First-principles data

We ran HSE06 on a Ga$_\text{Sb}$ center in orthorhombic Sb$_{2}$Se$_{3}$ (Wyckoff 4c, CN = 5 (Se), d$_{avg}$ = 2.84 Å) (remark: a charge may not be stable; a lower state may be missing) and found that its transition level below conduction band (0/-2) is 0.17 eV.
When oxygen interstitial (O_i) in amorphous InGaZnO$_{4}$ (at a site where it rests at charge 0 as a peroxide ion, with O bonded to Ga at 1.86 Å, and O bonded to Zn at 2.01 Å, In at 2.15 Å) is calculated with HISS (remark: a learned potential made the glass; not checked against measurements, and a related check on crystals missed; one site in one model; includes a lasting rearrangement of the glass), the transition level below conduction band (0/-2) is 1.49 eV.
We ran HSE06 (relaxed in HSE06) on substitutional Cl on the O site in amorphous In-Ga-O (In:Ga = 3:1) (in place of an O atom that was bonded to four In atoms at 2.15, 2.16, 2.17 and 2.21 Å) (remark: a learned potential made the glass; not checked against measurements; one site in one model; one of its charges may have a lower form; includes a lasting rearrangement of the glass) and found that its transition level below conduction band (+1/-1) is -1.12 eV.
We ran HSE06 on F on O's site in amorphous In-Ga-Zn oxide (In:Ga:Zn = 3:1:2) (at an O site originally bonded to Zn at 1.94 Å, Ga at 1.95 Å, Zn at 2.06 Å, In at 2.24 Å) (remark: a learned potential made the glass; not checked against measurements; one site in one model; one of its charges may have a lower form; may include the glass's own relaxation; includes a lasting rearrangement of the glass; in a larger cell the conduction band may take its electrons) and found that its transition level below conduction band (+1/-1) is -1.85 eV.
We ran HSE06 (relaxed in HSE06) on interstitial oxygen in amorphous indium gallium oxide (In:Ga = 1:5) (where at net charge 0 the defect is a peroxide dumbbell, its two O ends bound to Ga at 2.00/2.09 Å and 1.87/1.99 Å respectively) (remark: a learned potential made the glass; not checked against measurements, and a related check on crystals missed; one site in one model) and found that its transition level below conduction band (-1/-2) is 1.94 eV and its transition level above valence band (-1/-2) is 1.29 eV.
We ran DD-PBE0 on Cl on O's site in amorphous Ga2O3 (at an O site originally bonded to Ga at 1.81 Å, Ga at 1.89 Å, Ga at 1.90 Å) (remark: a learned potential made the glass; not checked against measurements; one site in one model; one of its charges may have a lower form; the ion has left its site, so it's more like an interstitial near a neutral vacancy; includes a lasting rearrangement of the glass) and found that its transition level below conduction band (+1/-1) is 0.70 eV.
When interstitial hydrogen in amorphous indium tungsten oxide (In:W = 5:1) (mean across sites) is calculated with HISS (remark: a learned potential made the glass; not checked against measurements; single trapped electrons weren't searched, and may be lower in hybrids), the transition level below conduction band (+1/-1) is -0.11 eV, the transition level below conduction band (+1/-1, after any downhill hop at each charge) is -0.08 eV and the transition level below conduction band (+1/-1, counting only the hydride at -1) is -0.45 eV.
We ran DD-RSH-CAM on a Ru$_\text{Mo}$ center in 3R-MoS$_{2}$ (remark: less sure for a partly filled d or f shell; a lower state may be missing) and found that its transition level below conduction band (0/-1) is 0.30 eV.